Computed values

Calculations on AlZnMg6 in C2/m, No. 12 with optB88-vdW yield a density of states within about 0.4 eV of the Fermi energy of 0.374 states/eV per atom.
Calculations on Ni4Pd4Rh in I4/mmm, No. 139 with r2SCAN yield a C13 of 166.7 GPa, a C33 of 248.9 GPa, a C44 of 111.9 GPa, a highest spin moment of any atom of 1.109 Bohr magnetons, a ν (Hill average) of 0.333 and a polycrystalline longitudinal sound velocity of 5.232 km s⁻¹.
With PBEsol, we obtain for the In(Pt) defect in L10 PtCo in P4/mmm, No. 123 (1 in 16) a density of states within about 0.4 eV of the Fermi energy of 1.184 states/eV per atom, a DOS spin polarization near EF of -57.19 %, a cell spin magnetic moment of 34.27 Bohr magnetons and a highest spin moment of any atom of 1.848 Bohr magnetons.
With r2SCAN, we obtain for BeCs4P2 in R-3m, No. 166 a hole conductivity effective mass (directional harmonic mean) of 1.304 m_e.
Calculations on the B(C) defect in TiSiC2 in P-4m2, No. 115 (1 in 16) with r2SCAN+rVV10 yield a cell spin magnetic moment of 1 Bohr magnetons and a highest spin moment of any atom of 0.278 Bohr magnetons.
Calculations on Ru4WTa5 in P4/mmm, No. 123 with r2SCAN yield a heat of formation of -0.33 eV/atom.
With r2SCAN, we obtain for Ni2Pt5Co2Fe in P4/mmm, No. 123 a bulk elastic modulus of 230 GPa.
Calculations on In substituting for Ge in LaFe3Ge2 in P63/mmc (1 in 12) with PBEsol yield an a-axis lattice constant of 4.013 Å, a unit-cell edge length c of 14.07 Å, a mean dopant–neighbour distance over the 4 closest atoms of 2.557 Å and a relative variation of the volume per atom of 1.595 %.
Calculations on a neutral Hf-on-Sn antisite in Hf5AgSn3 in P63/mcm (36-atom cell) with r2SCAN+rVV10 yield a density of states within about 0.4 eV of the Fermi energy of 0.660 states/eV per atom.
With HSE06, we obtain for the (110) surface of CaYPt2 in Fm-3m (4.9 Å film) a work function of 2.79 eV.
With PBEsol, we obtain for Ga3Ir3TiHf2Ca3 in Imm2, No. 44 (remark: doubtful) a hole conductivity effective mass (directional harmonic mean) of 0.711 m_e.
With PBEsol, we obtain for the (100) surface of WRh in Pmma (8.8 Å film) a surface energy per unit area of 2.80 J/m2.
With r2SCAN, we obtain for an ultrathin sheet of TiS2 in P6_3mc, No. 186 (5 layers) (remark: doubtful) an ionisation energy of 6.02 eV.
Calculations on Ge3Si11C2 in P1 with GFN1-xTB (tight binding) yield a density of states within about 0.4 eV of the Fermi energy of 0.127 states/eV per atom.
With HSE06, we obtain for MgAu2GeS3Se in Cm, No. 8 a volume of 23.2 Å^3/atom.
Calculations on the Na(Si) defect in CaF2-type CoSi2 (1 in 16) with r2SCAN yield a density of states within about 0.4 eV of the Fermi energy of 0.399 states/eV per atom.